cubic iridium triantimonide (Im-3)
functional: vdW-DF-cx
longitudinal wave velocity v<sub>l</sub>: 4.55 km s⁻¹
transverse speed of sound: 2.61 km s⁻¹
Debye temperature T<sub>D</sub>: 294 K
expt.: longitudinal speed of sound 4675 m/s (skutterudite, 298 K, ultrasonic), transverse speed of sound 2717 m/s (skutterudite, 298 K, ultrasonic), Debye temperature 303 K (skutterudite)